[DFT-r2SCAN] CeNiBC in P4/nmm, No. 129 (remark: the magnetic order is undecided): largest atomic moment = 0.20 μB, magnetisation = 0.08 T, size of the spin polarisation at Fermi level = 43 %, lead of parallel spins over the best other order = 1 meV per magnetic atom
[DFT-r2SCAN] Lu3Y2Pt2In in I4cm: largest atomic moment = 0.04 μB, magnetisation = 0.03 T, size of the spin polarisation at Fermi level = 7 %